DFT results

DFT-PBE run on rutile TiO2 (P42/mnm), at 10 GPa finished: ΔH relative to P21/c = 15.57 meV per atom